compound, system, method, remark, C 1s core-electron binding energy (CEBE) from the adsorbate-free substrate's vacuum level on a scale anchored to one measured line [eV]
amorphous SiO2 bearing 4.1 OH groups per square nanometer, "C atom (in a molecule with no bond to the surface; bonded to 3 H and Hf; C-Hf 2.24 Å) of intact adsorbed HfCp2Me2, at a coverage of 0.69/nm²", r2SCAN ΔSCF on r2SCAN+rVV10 geometries, "its lab check passed, but had no case like this; one small patch, and a learned potential made the glass; the surface is metastable, as it has a lower form", 287.95
hydrogen-passivated Si(100)-2×1 surface with a single H on every dimer atom, "C atom (in C5H3F6O2; bonded to 3 F and C; one of 2 alike) of reacted hexafluoroacetylacetone (enol) (turned into C5H3F6O2 (with H from the slab, on Si)), at a coverage of 0.85/nm²", PBEsol ΔSCF on r2SCAN+rVV10 geometries, "its lab check passed, but had no case like this; other products may be lower", 296.78